DFT results

[r²SCAN] Ga4GeS4(1 1 0) surface [No. 205]: surface energy = 0.75 J/m2
[r²SCAN] B2 LiPd(1 0 0) surface: surface energy = 1.24 J/m2
[r2SCAN+rVV10] nitronium tetranitratoaurate(0 1 1) surface [No. 14]: surface energy = 0.26 J/m2
[r²SCAN] Ti3Ge [I-4], (110) surface: surface energy = 1.77 J/m2
[r2SCAN+rVV10] LiGa2AsSe2(0 0 1) surface [No. 119] (remark: may be polar): surface energy = 1.16 J/m2
[r²SCAN] Nb4SiC3 [P63/mmc], (10-11) surface: surface energy = 2.08 J/m2
[r2SCAN+rVV10] ordered MgTe0.8S0.2(1 0 1) surface [No. 119]: surface energy = 0.56 J/m2
[r²SCAN] ThGe(2 1 1) surface [No. 62]: surface energy = 1.19 J/m2
[r²SCAN] Cu2CdGeTe2Se2(0 0 1) surface [No. 42]: surface energy = 0.31 J/m2
[r2SCAN+rVV10] alpha-silver antimony sulfide(1 1 1) surface [No. 15]: surface energy = 0.44 J/m2
[r²SCAN] Zr4PdCu3(1 1 0) surface [No. 8]: surface energy = 1.69 J/m2
[r²SCAN] Th2Al3Si4(1 0 1) surface [No. 64]: surface energy = 0.99 J/m2
[r²SCAN] CdAu2SiO4(1 3 0) surface [No. 82] (remark: perhaps lowered by a distortion): surface energy = 0.23 J/m2
[r²SCAN] ScTi3N4(2 0 1) surface [No. 65]: surface energy = 1.46 J/m2
[r2SCAN+rVV10] ordered MgGeAs1.5P0.5(1 1 -1) surface [No. 5]: surface energy = 0.82 J/m2
[r2SCAN+rVV10] CsYHgSe3 [Cmcm], (110) surface: surface energy = 0.47 J/m2
[LDA] diyttrium carbide(10-14) surface [No. 166]: surface energy = 1.07 J/m2
[r2SCAN+D4] Y3C [Immm], (015) surface: surface energy = 1.06 J/m2
[r²SCAN] BaAs2O6(0 2 1) surface [No. 15]: surface energy = 0.48 J/m2
[r²SCAN] SrCo7Pd24(1 0 0) surface [No. 221]: surface energy = 1.40 J/m2
[r²SCAN] KCu2S3(1 0 1) surface [No. 14] (remark: perhaps lowered by a distortion): surface energy = 0.26 J/m2
[r²SCAN] Zr2Cu2Si3(0 0 1) surface [No. 129]: surface energy = 1.62 J/m2
[GGA-PBEsol] Co4AlGe3(11-20) surface [No. 146]: surface energy = 1.92 J/m2
[r²SCAN] Ni3Zn(0 0 1) surface [No. 139]: surface energy = 2.19 J/m2